First-principles data

## BeGa4S7 [C2]
a fit to the RPA's screening (on r²SCAN's bands) results
screening parameter μ: 1.27 Å⁻¹

## Be₄HgI₁₀ [C2/m]
a fit to the RPA's screening (on r²SCAN's bands) results
screening parameter μ: 1.12 Å⁻¹

## Al₃AsSe₂S [Cm]
a fit to the RPA's screening (on r²SCAN's bands) results
screening parameter μ: 1.19 Å⁻¹

## Pb2ZrTiO6 [Amm2]
a fit to the RPA's screening (on r²SCAN's bands) results
screening parameter μ: 1.38 Å⁻¹

## Cd₇MgTe₈ [F-43m]
a fit to the RPA's screening (on r²SCAN's bands) results
screening parameter μ: 1.12 Å⁻¹

## WBa₂O₅ [Cmc2₁]
a fit to the RPA's screening (on r²SCAN's bands) results
screening parameter μ: 1.33 Å⁻¹

## BeZnS₂ [P-4m2]
a fit to the RPA's screening (on r²SCAN's bands) results
screening parameter μ: 1.31 Å⁻¹

## NbOF [P6₃mc]
a fit to the RPA's screening (on r²SCAN's bands) results
screening parameter μ: 1.38 Å⁻¹

## ternary skutterudite Ge₃Ir₂Se₃
a fit to the RPA's screening (on r²SCAN's bands) results
screening parameter μ: 1.30 Å⁻¹

## Pb3Sb8S15 [C2/c]
a fit to the RPA's screening (on r²SCAN's bands) results
screening parameter μ: 1.21 Å⁻¹

## MgCuKSiS₄ [Pc]
a fit to the RPA's screening (on r²SCAN's bands) results
screening parameter μ: 1.23 Å⁻¹

## magnesium cyanamide [I-42d]
a fit to the RPA's screening (on r²SCAN's bands) results
screening parameter μ: 1.53 Å⁻¹